Calculated properties

Within r²SCAN+rVV10, C12H20N2O2 (C2/c) is found to have a first-neighbor distance r(C–H) of 1.09 angstrom, a first-neighbor distance r(O–N) of 1.28 angstrom and a first-neighbor distance r(C–N) of 1.49 angstrom. Within r²SCAN, Y<sub>6</sub>Pd<sub>2</sub>N (P2<sub>1</sub>/c) is found to have a first-neighbor distance r(Y–N) of 2.42 angstrom and a first-neighbor distance r(Y–Pd) of 2.83 angstrom. Sr2SbO2Se2 (C2/m) was studied in r²SCAN, where its first-neighbor distance r(Sb–O) equals 2.06 angstrom, its first-neighbor distance r(Sr–O) equals 2.42 angstrom and its first-neighbor distance r(Sb–Se) equals 2.82 angstrom. Within r²SCAN, Ti2PdAu2 (C2/m) is found to have a first-neighbor distance r(Ti–Pd) of 2.68 angstrom and a first-neighbor distance r(Ti–Au) of 2.72 angstrom. Within r²SCAN, Sr<sub>2</sub>GaRuO<sub>6</sub> (C2/m) is found to have a first-neighbor distance r(Ru–O) of 1.95 angstrom, a first-neighbor distance r(Ga–O) of 1.96 angstrom and a first-neighbor distance r(Sr–O) of 2.54 angstrom. garnet-type Ca<sub>3</sub>In<sub>2</sub>Si<sub>3</sub>O<sub>12</sub> was studied in r²SCAN, where its first-neighbor distance r(Si–O) equals 1.65 angstrom, its first-neighbor distance r(In–O) equals 2.15 angstrom and its first-neighbor distance r(Ca–O) equals 2.41 angstrom. Zr3TaZn8 (R3m) was studied in r²SCAN, where its shortest Zn–Zn distance equals 2.53 angstrom, its first-neighbor distance r(Zr–Zn) equals 2.95 angstrom and its first-neighbor distance r(Ta–Zn) equals 2.97 angstrom. Within r²SCAN+rVV10, BaSnP<sub>2</sub> (I-42d) is found to have a first-neighbor distance r(Sn–P) of 2.50 angstrom and a first-neighbor distance r(Ba–P) of 3.22 angstrom.